compound; symmetry; method; result
Ba2Ta2O7; Cmcm; r²SCAN; "electrons per atom (filled shells, Ba 5p) 5.9; band centre from the valence band top (filled shells, Ba 5p) -9.98 eV; electrons per atom (filled shells, Ta 5d) 2.4; band centre from the valence band top (filled shells, Ta 5d) -3.33 eV; electrons per atom (filled shells, O 2p) 5.0; band centre from the valence band top (filled shells, O 2p) -2.03 eV"
La5ZnSi2; I4/mcm; r²SCAN; energy of formation -0.51 eV/atom
YRh4Zn8; I4/mmm; r²SCAN; "plasma frequency 4.57 eV; rms Fermi velocity 6.42 ×10⁵ m/s; resistivity times mean free path 16.5 ×10⁻¹⁶ Ω m²; lowest plasma frequency 3.17 eV; highest plasma frequency 5.12 eV; resistivity times mean free path along best axis 13.5 ×10⁻¹⁶ Ω m²"
LaZnAl; Imma; r²SCAN; "wavelength (dip in reflectance) 660 nm; reflectance (dip in reflectance) 62 %"